DFT-HSE06 run on B2Al2NAs2P (P1) finished: volume per atom = 14.1 A^3/atom